First-principles data

r²SCAN+rVV10 gives the etch step (*Ge)2GeH2 + H(g) → (*Ge)GeH3 + *Ge• (H• breaking the Ge-Ge back bond; once the site has reacted with 1 H2) on (111)-oriented germanium in which every top surface atom carries one H atom (1.25 nm² slab model) (remark: this method missed its lab check on barriers; for an etchant aimed at that atom, though a free one may go elsewhere; includes the relief of any strain from the step before; no saddle was found; semilocal DFT tends to lower or remove radicals' barriers) an activation energy relative to the start of the reaction path of 0.00 eV.

rev-vdW-DF2//r²SCAN+rVV10 gives the reaction SiH3CH3(g) → SiH3* + CH3* (dissociative adsorption) at two top atoms that face each other across a trough (bare Si and bare Si) on otherwise H-covered Si(110) (1.25 nm² cell) (remark: r2SCAN+rVV10 missed its lab check on barriers) a forward reaction barrier from the adsorbed state of 0.50 eV, an E<sub>TS</sub> relative to separated reactants of 0.25 eV, an activation energy of the reverse reaction of 2.46 eV and a max(E<sub>j</sub> − E<sub>i</sub>) over all states i and later states j of the reaction path of 0.50 eV.

RPBE//r²SCAN+rVV10 gives the etch step (*O)Si(CH3)3 + HF(g) + HF(g) → (*O)SiF(CH3)2 + CH4(g) + HF(g) (HF replacing CH3, with a second HF as the proton's relay) on α-cristobalite SiO<sub>2</sub>(101) with mixed OSiMe3/OH termination (2.4 and 2.4 nm⁻², respectively) (A = 1.63 nm² per surface cell) (remark: r2SCAN+rVV10 missed its lab check on barriers; a higher saddle may lie on the way) an intrinsic barrier from the adsorbed state of 1.81 eV, a transition state energy with respect to the separated reactants of 1.28 eV, a reverse barrier from the adsorbed products of 2.97 eV and an overall activation barrier including product desorption (maximum energy increase from any state to a subsequent one) of 1.81 eV.

rev-vdW-DF2//r²SCAN+rVV10 gives the reaction N-H* + Cu(hfac)(vtms) → N-Cu(vtms)* + Hhfac (first ligand exchange; vtms = vinyltrimethylsilane) on β-Si<sub>3</sub>N<sub>4</sub>(0001) with NH<sub>2</sub> at 6.0 × 10¹⁴ cm⁻² and NH at 6.0 × 10¹⁴ cm⁻² (lateral cell size 1.50 nm²) (remark: r2SCAN+rVV10 missed its lab check on barriers; the saddle may be that of another motion) a barrier height ΔE‡ referenced to the adsorbed reactant state of 1.90 eV, a TS energy relative to isolated reactants of 0.80 eV, a reverse barrier from the adsorbed products of 0.10 eV and an overall E<sub>a</sub> (max. rise from any state to a later state, incl. desorption) of 2.33 eV.

rev-vdW-DF2//r²SCAN+rVV10 predicts that the reaction O-SnCl3* + H2O → O-SnCl2(OH)* + HCl (co-reactant's ligand exchange; following O-H* + SnCl4 → O-SnCl3* + HCl; the grafted Sn is bonded to one O and one OH of the surface) on hydroxylated wurtzite ZnO(0001), OH_br density = 5.6 nm⁻² (br = bridging) (lateral cell area of 1.08 nm²) (remark: r2SCAN+rVV10 missed its lab check on barriers; a higher saddle may lie on the way; the barrier may be largely the molecule's release from another site; the polar slab has an unscreened field; the saddle may be that of another motion) has a forward reaction barrier from the adsorbed state of 1.46 eV, an E<sub>TS</sub> relative to separated reactants of 0.16 eV, a reverse activation energy from an intermediate of 0.13 eV and an effective energy barrier including the desorption step (largest climb from any state to any later state) of 1.89 eV.

rev-vdW-DF2//r²SCAN+rVV10 predicts that the etch step (*Si)2SiCl2 + HCl(g) → (*Si)SiCl3 + *SiH (HCl breaking the Si-Si back bond; once the site has reacted with 1 HCl) on Si<sub>0.5</sub>Ge<sub>0.5</sub>(100)-2×1 with one Cl saturating the dangling bond of each dimer atom (reactant geometry at Si: r(Si–Cl) = 2.06, 2.07 Å and r(Si–Si) = 2.36, 2.38 Å, scissile bond 2.38 Å, A<sub>cell</sub> = 1.22 nm²) (remark: r2SCAN+rVV10 missed its lab check on barriers; includes the strain of a crowded layer; one random arrangement of the alloy; other bonds change too) has a ΔE‡ relative to the adsorbed reactants of 1.49 eV, a TS energy relative to isolated reactants of 1.32 eV, a reverse barrier height of 0.69 eV and an overall forward barrier (maximum energy rise between any two states in reaction order) of 1.49 eV.

r²SCAN+rVV10 predicts that the reaction SiHCl3(g) → SiHCl2* + Cl* (dissociative adsorption; SiHCl2 goes to the Ge atom and Cl to the B atom) at the two atoms of one dimer (bare Ge and bare B) on otherwise H-terminated Ge(001)-(2×1) (lateral cell area of 2.56 nm²) (remark: this method missed its lab check on barriers) has a forward reaction barrier from the adsorbed state of 0.46 eV, an E<sub>TS</sub> relative to separated reactants of 0.08 eV and a max(E<sub>j</sub> − E<sub>i</sub>) over all states i and later states j of the reaction path of 0.46 eV.

rev-vdW-DF2//r²SCAN+rVV10 predicts that the reaction O-SnI3* + H2O → O-SnI2(OH)* + HI (co-reactant's ligand exchange; following O-H* + SnI4 → O-SnI3* + HI; the grafted Sn is bonded to one O and two OH of the surface) on hydroxylated β-Ga2O3(010), with 5.8 terminal OH and 5.8 bridging OH per nm² (1.37 nm² cell) (remark: r2SCAN+rVV10 missed its lab check on barriers; a higher saddle may lie on the way; the barrier may be largely the molecule's release from another site; the saddle covers only part of the step) has a forward reaction barrier from the adsorbed state of 1.30 eV, an E<sub>TS</sub> relative to separated reactants of 0.49 eV and an effective energy barrier including the desorption step (largest climb from any state to any later state) of 1.45 eV.

rev-vdW-DF2//r²SCAN+rVV10 gives the ligand transfer Cl* + Hacac → acac* + HCl, which hands acac to a top Zn atom (originally bonded to 4 Cl) on (100) surface of δ-ZnCl<sub>2</sub> (A = 1.82 nm² per surface cell) (remark: r2SCAN+rVV10 missed its lab check on barriers; a lower path may exist) an intrinsic barrier from the adsorbed state of 1.46 eV, a transition state energy with respect to the separated reactants of 0.83 eV and a reverse barrier from the adsorbed products of 0.25 eV.

HSE06-D3(BJ)//r²SCAN+rVV10 gives the reaction H2O(g) → OH* + H* (dissociative adsorption; OH goes to the Ga atom and H to the As atom) at two top atoms that face each other across a trough (bare Ga and bare As) on clean GaAs(110) (1.35 nm² cell) (remark: r2SCAN+rVV10 missed its lab check on barriers) a forward reaction barrier from the adsorbed state of 1.04 eV, an E<sub>TS</sub> relative to separated reactants of 0.12 eV and an activation energy of the reverse reaction of 0.24 eV.

rev-vdW-DF2//r²SCAN+rVV10 predicts that the reaction AlMe3 → AlMe2* + Me* (dissociative adsorption) on rutile TiO<sub>2</sub> (110) with no adsorbates (lateral cell area of 1.15 nm²) (remark: r2SCAN+rVV10 missed its lab check on barriers; a barrierless path may exist; sensitive to the slab's thickness) has a forward reaction barrier from the adsorbed state of 0.14 eV and an E<sub>TS</sub> relative to separated reactants of -1.12 eV.

r²SCAN+rVV10 gives the reaction AlMe2* → AlMe* + Me* (further dissociation; following AlMe3 → AlMe2* + Me*; the grafted Al is bonded to three Cu of the surface) on adsorbate-free Cu(111) (lateral cell area of 0.88 nm²) (remark: not checked against measurements) a reaction barrier of 0.49 eV and an activation energy of the reverse reaction of 0.32 eV.

r²SCAN+rVV10 gives the ligand transfer F* + SiHCl(CH3)2 → Cl* + SiHF(CH3)2, which hands Cl to the added Zn atom (originally bonded to 5 F) on ZnF2(110) with one added ZnF2 unit (1.65 nm² cell) (remark: this method missed its lab check on barriers) an intrinsic barrier from the adsorbed state of 0.50 eV, a transition state energy with respect to the separated reactants of -0.58 eV and a reverse barrier from the adsorbed products of 0.92 eV.